Computed values

1. freestanding (101)-oriented HfO₂ thin film 8 cation layers thick, cut from the ferroelectric orthorhombic Pca2_1 phase, polar axis c, at -3% biaxial strain, with 1 × (OH⁻ added on the positive face and H⁺ added on the negative face) per 34 Å² cell: r2SCAN+rVV10 (remark: not checked against measurements; sensitive to the arrangement of H) vacuum level offset ΔE_vac (positive polar face minus negative polar face) 0.08 eV